DFT results

clean Mo(100) surface after uptake of 1.3 H atoms/nm², 0.79 nm² cell | r2SCAN+rVV10 (remark: from a provisional projection; r2SCAN+rVV10's magnetism here may be an artefact) | ICOHP(H-Mo), mean for added H bonded to 2 Mo -2.06 eV | mean H-Mo bond order (ICOBI) for added H bonded to 2 Mo 0.33